CaSi (Cmcm, orthorhombic), native Si interstitial (Si_i)
functional: r2SCAN meta-GGA
remark: this method missed its lab check on diffusion in compounds; a lower path may exist; uses lower magnetic states in which it wasn't relaxed
migration barrier counted from the lowest metastable state on its path (along c): 0.19 eV

Al5Mo (R-3c, rhombohedral), native Mo interstitial (Mo_i)
functional: r2SCAN meta-GGA
remark: this method missed its lab check on diffusion in compounds; its lowest form is Mo on Al's site plus Al interstitial; a lower path may exist
migration barrier counted from the lowest metastable state on its path (along c): 1.05 eV
saddle-point energy relative to the unreconstructed defect (along c): 0.54 eV

Cu3Al (Pmmn), Cu-Al divacancy, with the a axis shorter than b
functional: r2SCAN meta-GGA
remark: this method missed its lab check on diffusion in compounds; its lowest form is 2 × Cu vacancy plus Cu on Al's site; a lower path may exist
migration barrier counted from the lowest metastable state on its path (along b): 0.89 eV
saddle-point energy relative to the unreconstructed defect (along b): 0.90 eV
migration barrier (along c): 1.10 eV
activation energy of diffusion, formation plus migration (along c, stoichiometric crystal at 300 °C): 3.40 eV
migration barrier counted from the lowest metastable state on its path (along c): 0.89 eV
saddle-point energy relative to the unreconstructed defect (along c): 0.94 eV

LuSi (Cmcm), Si on Lu's site paired with one Lu vacancy
functional: r2SCAN meta-GGA
remark: this method missed its lab check on diffusion in compounds; its lowest form is 2 × Lu vacancy plus Si interstitial; a lower path may exist
migration barrier counted from the lowest metastable state on its path (along b): 1.89 eV
saddle-point energy relative to the unreconstructed defect (along b): 1.98 eV
migration barrier (along c): 1.72 eV
activation energy of diffusion, formation plus migration (along c, stoichiometric crystal at 300 °C): 6.48 eV
migration barrier counted from the lowest metastable state on its path (along c): 1.58 eV
saddle-point energy relative to the unreconstructed defect (along c): 1.67 eV

tantalum adatom on the Si termination of CuAl2-type Ta2Si(211), bulk-truncated surface
functional: r2SCAN meta-GGA
remark: this method missed its lab check on pure metals' adatoms; its lowest form is Ta on Si's site plus Si adatom; may include the magnetism of the slab's underside; another, rearranged cut of this plane is lower; this ideal face wouldn't be stable in equilibrium
migration barrier counted from the lowest metastable state on its path (across [-111]): 2.18 eV
saddle-point energy relative to the unreconstructed defect (across [-111]): 2.04 eV